With RPBE//r2SCAN+rVV10, we obtain for the reaction AlEt3 → AlEt2* + Et* (dissociative adsorption) on bare TiN(100) facet (A = 1.16 nm² per surface cell) (remark: r2SCAN+rVV10 missed its lab check on barriers) a forward reaction barrier from the adsorbed state of 1.20 eV, an ETS − E(separated reactants) of 1.14 eV and a reverse activation energy of 0.03 eV.